Calculated properties

compound	symmetry	functional	remark	result
Rb6Te2Se	Immm	GGA-PBEsol	-	electron band mass 0.30 m_0
Ag1 Co2 Mo1	P4/mmm	GGA-PBEsol	without LO-TO splitting	highest-frequency Γ mode without LO–TO splitting 265 cm⁻¹